r²SCAN with HSE06 band edges gives an aluminum-for-zirconium substitution in Zr₃SiO₈ (I4̄2m, #121) (4d site at (0, 0.5, 0.25)) a trap level Et − Ev (−1/0) of 0.89 eV and a trap depth Ec − Et (−1/0) of 4.76 eV.

r²SCAN with HSE06 band edges predicts that an oxygen vacancy in Ba₂CaC₆O₆N₆ (R3̄, #148) (remark: further charges may be stable) has a trap level Et − Ev (+1/+2) of 0.87 eV, a trap depth Ec − Et (+1/+2) of 5.16 eV, a trap level Et − Ev (0/+1) of 2.27 eV, a trap depth Ec − Et (0/+1) of 3.76 eV, a trap level Et − Ev (−1/0) of 5.30 eV and a trap depth Ec − Et (−1/0) of 0.73 eV.

r²SCAN with HSE06 band edges gives V on Be's site in wurtzite BeO (P63mc) a trap level Et − Ev (+2/+3) of 1.08 eV, a trap depth Ec − Et (+2/+3) of 8.49 eV, a trap level Et − Ev (+1/+2) of 2.27 eV, a trap depth Ec − Et (+1/+2) of 7.31 eV, a trap level Et − Ev (0/+1) of 5.39 eV and a trap depth Ec − Et (0/+1) of 4.19 eV.

r²SCAN gives a zinc vacancy in ZnTe a trap level Et − Ev (−1/0) of 0.15 eV and a trap level Et − Ev (−2/−1) of 0.34 eV.

DD-RSH-CAM predicts that N on O's site in Bi3(TeO6)(BO3) (P63) (site 6c at 0.12 0.58 0.72) (remark: further charges may be stable) has a trap level Et − Ev (+2/+3) of 1.09 eV, a trap depth Ec − Et (+2/+3) of 3.75 eV, a trap level Et − Ev (0/+2) of 1.60 eV, a trap depth Ec − Et (0/+2) of 3.24 eV, a trap level Et − Ev (−1/0) of 1.95 eV and a trap depth Ec − Et (−1/0) of 2.89 eV.

HSE06 gives a sodium-for-zinc substitution adjacent to a sodium-for-zinc substitution in ZnO a trap level Et − Ev (−2/−1) of 1.04 eV and a trap depth Ec − Et (−2/−1) of 1.50 eV.

r²SCAN+rVV10 with HSE06 band edges gives a copper vacancy in CuScSb₂S₅ (Cmc2₁, #36) a trap level Et − Ev (−1/0) of 0.03 eV and a trap depth Ec − Et (−1/0) of 1.55 eV.

r²SCAN+rVV10 with HSE06 band edges predicts that a lithium-for-zinc substitution in HgZn₂Se₃ (Cc, #9) (at (0.0, 0.25, 0.51), Wyckoff 4a) has a trap level Et − Ev (−1/0) of 0.04 eV and a trap depth Ec − Et (−1/0) of 1.40 eV.

DD-RSH-CAM predicts that a nitrogen vacancy in Cs(NH₃)NH₂ (Pnma, #62) (Wyckoff 4c, x = 0.49, y = 0.25, z = 0.74) (remark: further charges may be stable) has a trap level Et − Ev (0/+1) of 5.87 eV and a trap depth Ec − Et (0/+1) of 0.12 eV.

HSE06 predicts that the yttrium self-interstitial in YWN₃ (C2/c, #15) (remark: further charges may be stable) has a trap level Et − Ev (+2/+3) of 2.30 eV, a trap depth Ec − Et (+2/+3) of 1.08 eV, a trap level Et − Ev (+1/+2) of 2.39 eV and a trap depth Ec − Et (+1/+2) of 0.99 eV.

DD-RSH-CAM gives a sulfur vacancy in chalcopyrite CuAlS₂ (I4̄2d, #122) a trap level Et − Ev (0/+2) of 1.07 eV, a trap depth Ec − Et (0/+2) of 2.87 eV, a trap level Et − Ev (−1/0) of 2.82 eV, a trap depth Ec − Et (−1/0) of 1.12 eV, a trap level Et − Ev (−2/−1) of 3.89 eV and a trap depth Ec − Et (−2/−1) of 0.05 eV.

r²SCAN with HSE06 band edges predicts that hydrogen at an interstitial site in Lu₂WO₆ (P2/c, #13) has a trap level Et − Ev (0/+1) of 3.65 eV and a trap depth Ec − Et (0/+1) of 1.07 eV.